formula, space group, system, method, remark, result
ordered In0.5Al0.5N, "Pna21, #33", "vacancy-mediated aluminum self-diffusion, ion charge: 3, path: the easiest", HSE06 on a learned potential's paths, -, migration energy 3.24 eV
zinc-blende BN, "F-43m, #216", "interstitial gallium diffusion, charge state +1", r²SCAN, -, 3D migration barrier 5.37 eV
SiC, -, "Ti migration by the interstitial mechanism, 4H, charge +2, unpaired electrons: 2", HSE, this method missed its lab check, migration energy within the (0 0 1) plane 3.02 eV
θ-Al2O3, -, "interstitial hydrogen diffusion, charge state -1", HSE, this method missed its lab check, diffusion barrier along [0 1 0] 1.29 eV
wurtzite ZnO, -, "vacancy-mediated beryllium diffusion on the zinc sublattice, charge state -2", r²SCAN, this method missed its lab check, 3D migration barrier 1.64 eV
wurtzite GaN, "P63mc, #186", "interstitial sulfur diffusion, charge state 0", r²SCAN, -, migration barrier within the (0 0 1) plane 1.20 eV; upper bound on the 3D migration barrier 1.28 eV
Si, Fd-3m, "Cu migration by the interstitial mechanism, diamond-cubic, charge 0, unpaired electrons: 1", HSE, "At the lowest form or the saddle a carrier is only weakly bound, and spreads over much of the supercell", 3D migration barrier 0.24 eV
orthorhombic Si2N2O, "Cmc21, #36", "interstitial zinc diffusion, charge state +2", r²SCAN, -, migration energy barrier along the [0 0 1] direction 0.64 eV
CsCl-type CsI, -, "vacancy-mediated cesium self-diffusion, charge state -1", RPA+ on HSE06's orbitals, not checked against measurements, energy barrier of the shortest elementary jump (4.62 Å) 0.39 eV
zinc-blende AlAs, "F-43m, #216", "interstitial cobalt diffusion, charge state +1, unpaired electrons: 2", r²SCAN, -, 3D migration barrier 0.80 eV
bixbyite Sc2O3, "Ia-3, #206", "interstitial beryllium diffusion, charge state +2", HSE, -, 3D migration barrier 1.78 eV
wurtzite AlN, "P63mc, #186", "interstitial nickel diffusion, charge state 0", HSE, -, migration barrier within the (0 0 1) plane 0.91 eV
ZnTe, -, "S migration by the interstitial mechanism, zinc-blende, charge -2", r²SCAN, this method missed its lab check, 3D migration barrier 1.05 eV
zinc-blende ZnSe, "F-43m, #216", "interstitial hydrogen diffusion, charge state +1", HSE, -, 3D migration barrier 0.55 eV
rutile TiO2, -, "interstitial silver diffusion, charge state +1", CCSD(T) embedded in RPA+, this method missed its lab check, diffusion barrier along [0 0 1] 0.37 eV
polar orthorhombic HfO2, "Pca21, #29", "vacancy-mediated lanthanum diffusion on the hafnium sublattice, charge state -5", HSE, The r2SCAN search in 96 sites also met a path whose top is at only about 2.7 eV, migration barrier within the (0 1 0) plane 3.18 eV; highest saddle-point energy for solute jumps 3.00 eV
ordered ferroelectric Hf0.5Zr0.5O2, -, "interstitial copper diffusion, charge state +2, unpaired electrons: 1", r²SCAN, this method missed its lab check, diffusion barrier along [1 0 0] 1.84 eV
zinc-blende GaP, -, "interstitial fluorine diffusion, charge state -1", CCSD(T) embedded in RPA+, "The region's orbitals weren't clearly set apart from the rest in both structures, so the two regions may not be alike; not checked against measurements", 3D migration barrier 1.09 eV
β-Ga2O3, -, "vacancy-mediated indium diffusion on the gallium sublattice, charge state -3", RPA+ on HSE06's orbitals, The r2SCAN search in the smaller supercell gave a path whose top lies 0.4 eV above this path's highest saddle in that same cell; this method missed its lab check, diffusion barrier along [0 1 0] 1.86 eV
BaSi7P10, "P1, #1", "vacancy-mediated barium self-diffusion, ion charge: 2, path: the easiest", r2SCAN on a learned potential's paths, -, migration energy 4.78 eV
fluorite-type NiSi2, "Fm-3m, #225", vacancy-mediated palladium diffusion on the nickel sublattice, r²SCAN, "In r2SCAN the search met a form with two or more host atoms on other elements' sites, 2.0 eV under the path's top", 3D migration barrier 3.23 eV; highest saddle-point energy for solute jumps 3.21 eV
diamond-cubic C, "Fd-3m, #227", "interstitial nitrogen diffusion, charge state 0, unpaired electrons: 1", r²SCAN, -, 3D migration barrier 1.92 eV
BAs, -, "Ge migration by the interstitial mechanism, zinc-blende, charge 0", RPA+ on r2SCAN's orbitals, "r2SCAN's own value at that k-point differs by 0.40 eV from that with the cell's usual sampling, so the defect's levels disperse or its state differs; this method missed its lab check", 3D migration barrier 1.93 eV
monoclinic ZrO2, -, "interstitial germanium diffusion, charge state 0", HSE, this method missed its lab check, migration energy within the (1 0 0) plane 2.57 eV